DFT results

1. diamond cubic Si in Fd-3m, interstitial Mn, charge +1, spin 2, about C3v symmetry, nucleus: Si with 4 Si at 2.35 to 2.43 Å and 1 Mn at 2.40 Å, 2.4 Å from the atom with the most spin: HSE06 hybrid DFT (remark: the isotropic part lacks core polarization) ²⁹Si Fermi contact term 15.0 MHz, ²⁹Si dipolar hyperfine coupling T (A∥ = a_iso + 2T) 1.38 MHz
2. β-Si₃N₄ in P6₃/m, no. 176, P-P pair (P_Si–P_Si), charge +1, spin 1/2, about C1 symmetry, nucleus: Si with 4 N at 1.72 to 1.75 Å, 5.99 Å from the atom with the most spin: r2SCAN on HSE06 geometries (remark: this charge is never the stable one; the isotropic part lacks core polarization) ²⁹Si Fermi contact term -26.4 MHz, ²⁹Si dipolar hyperfine coupling T (A∥ = a_iso + 2T) -1.56 MHz
3. 3C-SiC in F-43m, no. 216, vacancy-N pair (V_Si–N_C), 3C polytype, charge 0, spin 3/2, about C3v symmetry, nucleus: Si with 4 C at 1.84 to 1.90 Å, 1.84 Å from the atom with the most spin, mean of 6 alike: HSE06 hybrid DFT (remark: a state with opposed spins is lower; not HSE06's ground state; the isotropic part lacks core polarization) ²⁹Si Fermi contact term 11.0 MHz, ²⁹Si dipolar hyperfine coupling T (A∥ = a_iso + 2T) 0.19 MHz
4. low quartz (SiO₂), B replacing Si, charge 0, spin 1/2, about C1 symmetry, nucleus: Si with 4 O at 1.61 to 1.62 Å, 3.54 Å from the atom with the most spin: r2SCAN on HSE06 geometries (remark: the isotropic part lacks core polarization) ²⁹Si Fermi contact term 2.30 MHz, ²⁹Si dipolar hyperfine coupling T (A∥ = a_iso + 2T) -0.45 MHz
5. HfSiO₄ in I4₁/amd, no. 141, H-H pair (Hᵢ–Hᵢ), charge -1, spin 1/2, about C2 symmetry, nucleus: Si with 4 O at 1.63 to 1.64 Å, 2.22 Å from the atom with the most spin, mean of 2 alike: DD-PBE0 on HSE06 geometries (remark: this charge is never the stable one; the isotropic part lacks core polarization) ²⁹Si Fermi contact term 8.35 MHz, ²⁹Si dipolar hyperfine coupling T (A∥ = a_iso + 2T) -0.91 MHz
6. sinoite (Si₂N₂O), Al replacing Si, charge +1, spin 1, about C1 symmetry, nucleus: Si with 1 O at 1.61 Å and 3 N at 1.70 to 1.76 Å, 1.76 Å from the atom with the most spin: PBEsol on HSE06 geometries (remark: the isotropic part lacks core polarization) ²⁹Si Fermi contact term 7.81 MHz, ²⁹Si dipolar hyperfine coupling T (A∥ = a_iso + 2T) -0.11 MHz